Simulation summary

zinc-blende AlAs (110) (space group F4̄3m), slab thickness = 14.2 Å
functional: LDA
ionization energy: 5.51 eV
expt.: AlAs (F-43m): ionisation energy = 6 eV